Ca and Ge co-doped wurtzite GaN (8.33% and 8.33% of cation sites, respectively), zero stress, one Ga40Ca4Ge4N48 special quasirandom structure (SQS) by PBEsol (remark: not checked against measurements) -> longitudinal wave velocity along the c axis at constant electric displacement 7.50 km s⁻¹
dissociation of adsorbed Nb(CH3)2Cl into adsorbed Nb(CH3)Cl and CH3 on the Si-terminated NbSi2(10-12) surface by RPBE//rev-vdW-DF2 (remark: the surface itself rearranges) -> forward activation barrier from the adsorbed reactant 0.38 eV
tetragonal AgPt5Si (No. 123), J ⟂ [1-10] within the (110) surface plane, single crystal, Fuchs-Sondheimer-type diffuse surfaces with p = 0 by r2SCAN + a Boltzmann size-effect model (remark: not checked against measurements; its bulk resistivity comes from a calculation that missed its lab check) -> 295 K resistivity of a 5 nm-thick film 23.9 μΩ·cm, 295 K resistivity of a 10 nm-thick film 19.4 μΩ·cm, 295 K resistivity of a 20 nm-thick film 17.2 μΩ·cm
amorphous InGaZnO4 surface bearing 6.9 OH per square nanometre, etch step *In + *OH + HF(g) + H2O(g) → *In-F + H2O(g) + H2O(g) (HF turning OH into H2O, with H2O as the proton's relay, with its F going to In), in-plane supercell area: 1.16 nm2 by r2SCAN+rVV10 (remark: one patch of a glass that a learned potential made; the saddle covers only a later part of the step; the surface is metastable, as it has a lower form) -> Bader charge of the reacting In atom in the activated complex 2.00 e, Bader charge of the reacting Zn atom in the activated complex 1.32 e, Bader charge of the reacting F atom in the activated complex -0.82 e
dissociative electron capture by Nb(OH)2 in the gas phase giving Nb(OH) + OH⁻ by B2GP-PLYP-D3(BJ)//ωB97X-D3(BJ) (remark: not checked against measurements) -> thermodynamic threshold energy at 0 K 3.93 eV
hexagonal La2O3 (P-3m1), N on O's site next to a vacancy of La, charge +2, on the O site with 4 La at 2.37 to 2.45 Å by r²SCAN -> Bader effective charge of an individual O atom at a distance of 5.5 Å from the defect center -1.42 e, Bader effective charge of an individual O atom at a distance of 6.2 Å from the defect center -1.41 e
gas-phase dissociation SnCl2(OEt) → SnCl(OEt) + Cl by PBE0-D3(BJ)//ωB97X-D3(BJ) (remark: not checked against measurements) -> BDE(0 K) 1.89 eV
gaseous (1,3-cyclohexadiene)(methylcyclopentadienyl)iridium (Ir(MeCp)(chd)), C atom (bonded to H, 2 C and Ir; C-C 1.44 to 1.52 Å, C-Ir 2.13 Å; one of 2 alike), molecule in vacuo by r2SCAN on r2SCAN+rVV10 geometries -> Q_Bader of C (ground state) -0.08 e, final-state Bader charge of C, including the core-hole charge -1.06 e